Calculated properties

Crystal  System  Functional  Remark  d_min(W_ads-Al_surf) [Å]
WCl5 adsorbed on the clean RuAl(110) surface  molecularly adsorbed at 1.00 per nm²  vdW-DF2  at best metastable, as a reacted form is lower in r2SCAN+rVV10  2.66